Simulation summary

vacancy-ordered double perovskite Rb2TeBr6 [Fm-3m] by PBE -> Poisson's ratio (Hill average) 0.284, longitudinal speed of sound in a polycrystal 1.994 km/s, transverse speed of sound in a polycrystal 1.094 km/s, elastic Debye temperature 108.1 K
TaVC2 [P-6m2] by PET-OMAD-S (machine-learned potential) -> lowest optical phonon at the zone centre (negative if imaginary) 180.7 cm⁻¹
WMoO6 [Pmm2], +2% biaxial strain in the (010) plane by PET-OMat-S (machine-learned potential) -> volume 14.8 Å³ per atom
Zn₂SSe [P3m1], external pressure of 1.5 GPa by PBEsol -> calculated smallest direct gap 1.536 eV